First-principles data

At the PBEsol on rescaled r2SCAN geometries level, the substitutional-interstitial Mg-C pair (Mg on the Mo site) in molybdenum in Im-3m (108-site cell, d$_{pair}$ = 1.97 Å, 4 host neighbors in common, CN(C–Mo) = 5) (remark: not checked against measurements; the interaction reaches far, so further shells and periodic images may matter) shows a binding energy (positive if they attract) of 0.188 eV. According to r²SCAN, the H-O pair (interstitial H and interstitial O) in Ru in P63/mmc (96-site supercell, 2.44 Å apart, sharing 2 host neighbours, H beside 6 Ru, O beside 4 Ru) (remark: not checked against measurements) has a binding energy (positive if they attract) of -0.108 eV. At the RPBE on rescaled r2SCAN geometries level, a pair of Ru atoms, each substituting for Al, in aluminum in Fm-3m (supercell size: 108 sites) (remark: the same calculation in r2SCAN missed its lab check on indium's pairs in Cu and Ag; the interaction reaches far, so further shells and periodic images may matter; may not be converged with the k-mesh) shows a binding energy (of the most stable configuration found, positive if they attract) of 0.072 eV.